First-principles data

Formula, Symmetry, Case, Method, Remark, Result, measured
elementary step Si(CH3)(CHCH2)* → SiCHCH2* + CH3* over Al/Cu-terminated CuAl2(101) (θ phase), -, -, harmonic transition-state theory on RPBE//rev-vdW-DF2, the surface itself rearranges, log10 of the forward rate coefficient in s⁻¹ at 200 °C 0.3; log10 of the forward rate coefficient in s⁻¹ at 300 °C 2.5; log10 of the forward rate coefficient in s⁻¹ at 400 °C 4.1, -
cubic scandium(III) oxide, Ia-3, "barium substitutional on scandium, Wyckoff 8a site, 6-fold coordinated by O, mean neighbour distance 2.12 Å", r²SCAN with HSE06 band edges + a polaron self-interaction correction, a charge may not be stable; this method missed its lab check on levels, "ZPL of the conduction-band-to-defect transition (initial charge state 0) 4.54 eV; d_FC (electron capture, initial charge state 0) 1.20 eV; mean phonon energy ħω for electron capture at q = 0 64 meV; lower bound on the Huang–Rhys factor S for electron capture in charge state 0 18.7; classical ΔE_b for nonradiative electron capture at charge 0 2.32 eV; FWHM at 300 K of the luminescence from electron capture by a centre of charge 0 0.71 eV", -
Al, Fm-3m, "randomly placed Ga atoms on Al sites, 5.8 per 100 lattice sites, atoms at rest, averaged over directions", r²SCAN + Kubo-Greenwood on PBEsol geometries, -, residual resistivity ρ_0 1.3 micro-ohm cm; residual resistivity per unit defect concentration 0.23 μΩ cm per % of sites, -
tetragonal (P42/nmc) ZrO2 with Ca on 6.25% of the cation sites and Nb on 12.5% of the cation sites, -, "stress-free, one quasi-random Zr26Nb4Ca2O64 cell", r²SCAN+rVV10, this method missed its lab check, total energy relative to the ferroelectric orthorhombic phase (Pca21) 15.0 meV per formula unit, -
low-cristobalite SiO2(101) (single-silanol coverage: 4.9 nm⁻²), -, "band of the bend of OH bonded to Si (mixed with the antisymmetric Al-O stretch of OH bonded to Al; the lower in wavenumber of 2 such; one mode per cell) at the reacting site before the step Al-O-H* + Hf(NMe2)4 → Al-O-Hf(NMe2)3* + HNMe2 (earlier: AlMe3 monomer binds at O-H and loses Me as CH4, then H2O replaces the grafted group's Me with OH, releasing CH4 (twice)), lateral cell size 1.6 nm²", rev-vdW-DF2, "such values missed their lab check in r2SCAN+rVV10; less sure, as it couples to atoms that were held", ν̃_harm 818 cm^-1, -
zinc-blende Si0.5Ge0.5, F-43m, "chromium substitutional on silicon, an ordered alloy, charge -1, spin 3/2, about C3v symmetry, nucleus: Si with 4 Ge at 2.40 Å, 7.85 Å from the atom with the most spin, mean of 6 alike", DD-PBE0 on HSE06 geometries, may be spin-contaminated, Voronoi atomic spin population ρ -0.008 electrons, -
reaction Zr(cyclo[CCHCHCHCH])Cl3* → ZrCl3* + cyclo[CCHCHCHCH]* on Si-terminated ZrSi2(021) (axes c < a < b), -, -, r²SCAN+rVV10//rev-vdW-DF2, "the same calculation in rev-vdW-DF2 missed its lab check; close to its periodic image, so may depend on the cell's size; DFT didn't follow the whole path", activation barrier relative to the adsorbed reactant 1.04 eV, -
N vacancy in the near-interface region of Si3N4 on polar-face GaN, -, "depth 0.8 Å in GaN, interface 2 = N-polar (000-1) GaN meeting Si3N4, 3 Ga + 1 Si nearest neighbours", HISS, one site in one model; shallow levels aren't counted, "q(E_F = E_VBM), GaN 1 e; q(E_F = E_CBM), GaN -3 e", -
polar Pca2_1 Hf0.5Zr0.5O2(001) slab between two RuAl(110) electrodes held at the same potential, -, "8 cation planes thick, ordered alloy, CsCl-type RuAl strained to fit the film, abrupt single-domain model, polarization counted from cubic fluorite, with 1 O removed for each outermost cation at its top interface, polarized toward the top interface", PBEsol on r²SCAN+rVV10 geometries, not checked against measurements; includes any change in the interface's reconstruction, "ΔE vs. stoichiometric interface (ref. O2, 0 K, no correction) 3.95 eV per O removed", -
"aqueous conversion of [Pb(SO4)2(H2O)3]²⁻ (roughly square pyramidal, singlet, ligand bound by 2 sulfuryl O) to [Pb(SO4)2]²⁻ (pyramidal, with the ion at the apex, singlet, ligand bound by 4 sulfuryl O)", -, "balanced by liquid water; ligand, in any protonation state: sulfate", r²SCAN-D4/SMD//B3LYP-D4 with no outer waters, not checked against measurements, change in standard Gibbs free energy at 25 °C -1.5 kJ/mol, -
4H-carborundum, -, "magnesium substitutional on silicon paired with a phosphorus substitutional on silicon, lowest-energy configuration for each charge state", DD-r²SCAN, not checked against measurements, "trap level E_t − E_v (0/−) 0.99 eV; d(E_T − E_V)/dp, 0/-1 level 1 meV/GPa; rate of change with pressure of E_C − E_T for the (0/-1) level 2 meV/GPa", -
amorphous In-Zn-O with In:Zn = 5:1, -, "In atom (bonded to 5 O; to 6 O without the defect; 2.28 Å from the defect) at an O vacancy (charge 0; the missing O was bonded to 4 In; nearest metals In at 1.9 Å, In at 1.9 Å, In at 2.3 Å, In at 2.4 Å and In at 3.8 Å)", DFT (r2SCAN), "such values missed their lab check, which had only other elements; a learned potential made the glass; it may ionize in a larger cell", ¹¹⁵In quadrupole coupling C_Q (eQV_zz/h) 272 MHz; asymmetry η_Q of the quadrupole coupling tensor 0.41, -
formation of Ru(CO)3* and CO* from Ru(CO)4* on the (0001) facet of Ru already carrying 7.9 CO* per nm², -, simulation cell of 1.02 nm² in the surface plane, r²SCAN+rVV10//rev-vdW-DF2, "the same calculation in rev-vdW-DF2 missed its lab check on clean surfaces' barriers; only an estimate, as no saddle converged; the clean surface's value is doubtful", "change in apparent activation energy relative to the clean surface, both measured from the gas phase 0.83 eV", -
reaction Hf(CH3O)(MeCp)2(NH3)* → Hf(CH3O)(MeCp)2* + NH3* on Hf/N-terminated HfN(100), -, -, harmonic transition-state theory on optB88-vdW//rev-vdW-DF2, the same calculation in rev-vdW-DF2 missed its lab check on barriers, "log10 of the forward rate coefficient in s⁻¹ at 200 °C 1.0; log10 of the forward rate coefficient in s⁻¹ at 300 °C 3.0; log10 of the forward rate coefficient in s⁻¹ at 400 °C 4.5; log10 of the reverse rate coefficient in s⁻¹ per surface site at 300 °C, for unit coverages of the reacting species -2.7", -
amorphous In-Ga oxide (In:Ga = 1:2), -, "O atom (neighbours Ga at 1.82 Å (which has 4 O), Ga at 1.96 Å (3 O), In at 2.10 Å (5 O); 2.35 Å from the defect) at an O vacancy (charge 0; the missing O was bonded to 1 In and 2 Ga; nearest metals Ga at 1.5 Å, In at 1.9 Å, Ga at 2.4 Å, In at 3.2 Å and Ga at 3.6 Å)", r²SCAN with half a core hole, such values missed their lab check; a learned potential made the glass, O K-edge absorption onset shift relative to the same atom without the defect -0.57 eV; O K-edge absorption centroid shift relative to the same atom without the defect -0.22 eV, -
zirconium(III) nitride(110), Fm-3m, "stepped cleavage, 16.2 Å slab model with lateral cell dimensions of 4.59 × 6.49 Å", DFT (r2SCAN), r2SCAN probably overstates the clean faces' magnetism, work function Φ 2.49 eV, ZrN (Fm-3m): work function 3.9 eV
zinc monoxide, P63mc, "interstitial Cu at the threading mixed (a+c) dislocation, slip vector 1/3⟨11-23⟩, slip plane (1-100), line sense [0001], minimum-energy core found, single defect in a cell 10.4 Å long along the line", HSE06 on r²SCAN geometries, the same calculation in r2SCAN missed its lab check in Si; may not be converged with the cell's size, "segregation energy to the dislocation with E_F at VBM + 0.14 eV, sign chosen so that positive means attraction 1.74 eV; segregation energy to the dislocation with E_F at VBM + 2.45 eV, sign chosen so that positive means attraction 1.74 eV", -
"freestanding Hf0.5Zr0.5O2 membrane with (001) faces and 8 cation layers, derived from the tetragonal P42/nmc polymorph", -, "2 O replaced (2 F for each) per 26 Å² surface cell per side, layer-by-layer Hf/Zr ordering, indices of the 3.6 × 3.6 × 5.2 Å bulk cell", r²SCAN+rVV10, not checked against measurements; it may have no barrier to the lower form; only metastable, "effective coordination number in cation layer 1, counted from the surface with the higher vacuum level 6.5; effective coordination number in cation layer 2, counted from the surface with the higher vacuum level 6.9; effective coordination number in cation layer 3, counted from the surface with the higher vacuum level 7.0; effective coordination number in cation layer 4, counted from the surface with the higher vacuum level 7.0; effective coordination number in cation layer 5, counted from the surface with the higher vacuum level 7.0; effective coordination number in cation layer 6, counted from the surface with the higher vacuum level 7.0", -
polar Pca2₁ HfO2 containing Nd on 6.25% of cation sites together with compensating O-site vacancies on 1.56% of O sites, -, "(001) film, in-plane biaxial strain 0%, a single quasi-random Hf30Nd2O63 configuration, best (lowest) unconstrained path found for reversing P in 32 f.u.", HSE06 on r²SCAN+rVV10 geometries, not checked against measurements, polarisation switching barrier 32.8 meV per formula unit, -
"amorphous mixed oxide of indium, gallium and zinc in the atomic proportions 1:3:6", -, "O atom (neighbours Ga at 1.89 Å (which has 4 O), Zn at 1.93 Å (4 O), In at 2.07 Å (6 O)), quenched sample no. 5, free of defects, convolved with a 1 eV broadening function, energies calibrated on the observed peak of ZnO", LAK with a full core hole on r²SCAN geometries, such values missed their lab check; a learned potential made the glass, "O K-edge absorption onset at a cross section of 0.25 Mb 531.97 eV; intensity-weighted mean energy of the O K-edge absorption (528–548 eV) 538.61 eV; position of the 1st of 4 absorption peaks at the O K edge 533.7 eV; energy of the 2nd of 4 maxima in the oxygen K-edge X-ray absorption spectrum 535.7 eV; E_peak (O K-edge absorption, peak 3 of 4) 538.1 eV; X-ray absorption peak energy E_p (O K edge, 4th of 4 peaks) 541.3 eV", -
an O vacancy in amorphous In-Ga-Mg oxide (In:Ga:Mg = 1:1:1), -, "mean over sites, Fermi level at the conduction band minimum, against ½O2", DD-PBE0, a learned potential made the glass; not checked against measurements; at some sites another trap is over 1 eV lower, E^f (q = 0) 3.77 eV, -
amorphous In-Ga-Zn oxide (In:Ga:Zn = 4:1:1), -, "O atom (bonded to 4 In; 3.70 Å from the defect) at interstitial H (charge -1; as a hydroxyl; nearest metals In at 2.5 Å, In at 2.7 Å, In at 2.8 Å, In at 3.2 Å and In at 3.3 Å)", DFT (r2SCAN), "such values missed their lab check; a learned potential made the glass; metals trap two of the electrons, and in HSE06 such forms are almost never as stable as charge +1; includes a lasting rearrangement of the glass", oxygen-17 quadrupolar coupling C_Q 1.73 MHz; asymmetry η_Q of the quadrupole coupling tensor 0.28, -
single adatom of Co at a step of type A (square microfacet) on Zn(0001), -, -, transition-state theory on PBEsol with r²SCAN+rVV10's prefactor, "the same calculation in r2SCAN+rVV10 missed its lab check on barriers; the adatom is metastable, as it's lower once it enters or rearranges the surface; only a scale, as the barrier is under 3 kT", "jump rate per path parallel to the step at its foot, 25 °C 9.7e+11 s⁻¹; jump rate per path parallel to the step at its foot, 100 °C 1.3e+12 s⁻¹; jump rate per path parallel to the step at its foot, 250 °C 1.9e+12 s⁻¹; jump rate per path parallel to the step at its foot, 400 °C 2.3e+12 s⁻¹", -
a-InGaZnO4 at a low density of 5.53 g/cm³, -, "O atom (of a hydroxyl; neighbours Zn at 1.98 Å (which has 4 O), In at 2.15 Å (5 O), In at 2.49 Å (6 O); H at 1.020 Å; 1.02 Å from the defect) at interstitial H (charge +1; as a hydroxyl; nearest metals Zn at 2.3 Å, Ga at 2.5 Å, In at 2.6 Å, Zn at 2.8 Å and In at 2.9 Å)", r²SCAN with a full core hole, such values missed their lab check; a learned potential made the glass, O K-edge absorption onset shift relative to the same atom without the defect 1.85 eV; O K-edge absorption centroid shift relative to the same atom without the defect 0.99 eV, -
clean (100) facet of TiN, -, "ordered monolayer of the alcohol C12H26O (R-OH → RO* + ½ H2, R = dodecyl), 1-molecule cell, 3.74 molecules/nm²", BEEF-vdW on rev-vdW-DF2 geometries, this kind of calculation missed its lab check; such changes were mostly too negative, WF shift vs. uncoated substrate 0.11 eV, -
SiO2 on (110) silicon, -, Si atom (bonded to 1 P at 2.34 Å and 3 Si at 2.35 to 2.40 Å; bonded to the added P; 0.8 Å into the Si from the interface) at a Si dangling bond (backed by two O and one Si) with P in place of the Si (charge 0; 1.5 Å into the amorphous SiO2 from the interface) in a stack, PBEsol ΔSCF on HSE06 geometries, atoms' shifts narrowly missed their lab check; one small model of the interface; the frozen core made Si's shifts 12% too large in test molecules, Si 2p CLS vs. the average BE inside defect-free Si -0.14 eV; initial-state Si 2p CLS vs. the mean line of the defect-free Si interior -0.25 eV; final-state shift ΔE_FS(Si 2p) from the mean line inside defect-free Si 0.11 eV, -
amorphous In-Ga-O with In:Ga = 1:1, -, "Ga atom (bonded to 4 O at 1.83 to 1.85 Å), sample 5, generated by quenching, no defect introduced", HSE06 on r²SCAN geometries, such values missed their lab check; a learned potential made the glass, ⁷¹Ga quadrupole coupling C_Q (eQV_zz/h) -7.3 MHz, -
bare Ir(111), -, "ordered monolayer of the thiol C7H8S (R-SH → RS* + ½ H2, R = benzyl), 3.93 molecules per nm², 2 per cell", BEEF-vdW on rev-vdW-DF2 geometries, not checked against measurements; a thicker slab probably binds a little more strongly, "per-molecule reaction energy ΔE_r (from the uncoated surface and gaseous reactant, ΔE_r < 0 favorable) -1.65 eV", -
"free-standing La2O3 (0001) thin film of 6 cation layers (hexagonal, P-3m1)", -, "indexed on a 3.9 × 3.9 × 6.1 Å cell, 2×2 cell, bare, doped with 1 Hf for La and 1 N for O per 53 Å² cell, dopants in the outermost cation layer", r²SCAN+rVV10, not checked against measurements; includes a lasting rearrangement of the host; the k-mesh can miss a band edge, "ionization energy of the surface near the dopants 4.58 eV; ionization potential on the side away from the dopants 5.02 eV; EA (surface nearest the dopants) 1.45 eV; electron affinity (E_vac − E_C), far face 1.89 eV; computed band gap E_g (counting any surface states) 3.12 eV", -
the reaction 4 Pt(s) + B2H6(g) → 2 Pt2B(s) + 3 H2(g), -, -, optB88-vdW//rev-vdW-DF2, not checked against measurements, ΔE_el for the reaction -0.87 eV; reaction Gibbs energy at 200 °C with all gaseous species at partial pressures of 1 bar -2.36 eV; reaction Gibbs energy at 300 °C with all gaseous species at partial pressures of 1 bar -2.59 eV; reaction Gibbs energy at 400 °C with all gaseous species at partial pressures of 1 bar -2.84 eV, -
gallium mononitride, -, "sodium interstitial, charge state +1, free-carrier scattering neglected, defect concentration 1 × 10²⁰ cm⁻³", HSE06 (partly with r²SCAN force constants) + T-matrix and Boltzmann transport, the same calculation in r2SCAN missed its lab check on dopants that give free carriers; the defect's scattering is probably a little low, mean phonon-defect scattering rate τ⁻¹ at 1 THz from the force-constant perturbation V_K alone 0.028 ns⁻¹; mean phonon-defect scattering rate τ⁻¹ at 1.5 THz from the force-constant perturbation V_K alone 0.15 ns⁻¹; mean phonon-defect scattering rate τ⁻¹ at 2 THz from the force-constant perturbation V_K alone 0.50 ns⁻¹; mean phonon-defect scattering rate τ⁻¹ at 3 THz from the force-constant perturbation V_K alone 3.3 ns⁻¹; mean phonon-defect scattering rate τ⁻¹ at 4 THz from the force-constant perturbation V_K alone 41 ns⁻¹; mean phonon-defect scattering rate τ⁻¹ at 6 THz from the force-constant perturbation V_K alone 86 ns⁻¹, -
Bi, R-3m, "(10-11) surface, A7 structure, 18.7 Å slab, with a stepped cut in a cell of 9.06 × 9.80 Å at 62°, on one of the slab's two faces, for the outermost Bi atom", DFT (r2SCAN), may depend on the slab's thickness, "Bader effective charge Q -0.02 e; shortest Bi-Bi distance, lower of its 2 distinct values 3.019 Å; shortest bismuth–bismuth separation, upper of 2 distinct values 3.051 Å", -